r2SCAN run on Na3Mg2NpSe6 in C2/m finished: energy above hull = 32 meV/atom
r2SCAN run on YRuIrSi2 in I-4m2 finished: field gradient Vzz (Ru) = 1.37 ×10²¹ V/m², quadrupole coupling size (Ru) = 15.3 MHz, highest NQR line (Ru) = 4.58 MHz
r2SCAN run on BaOs2P2 in I4/mmm finished: quadrupole coupling size (Os) = 517 MHz, highest NQR line (Os) = 258 MHz
r2SCAN run on CaLaIr in Pnma finished: field gradient Vzz (Ir) = -37.2 ×10²¹ V/m², field gradient's asymmetry (Ir) = 0.01, quadrupole coupling size (Ir) = 734 MHz, highest NQR line (Ir) = 367 MHz